Calculated properties

At the r²SCAN level, the (110) surface of KNaNbOF5 [Pna21] shows an ionization potential (IP) of 7.23 eV. According to r2SCAN+rVV10, a (201)-oriented surface of Pd₂Rb₄PoSe₂S [Pmma] has an ionization potential (IP) of 3.04 eV. At the r2SCAN+U level, the (10-10) surface of AlHfMo3O8 [P63mc] shows an ionization potential (IP) of 5.32 eV. According to r²SCAN, the (11-20) surface of YInN2 [P3m1] has an ionization potential (IP) of 4.24 eV.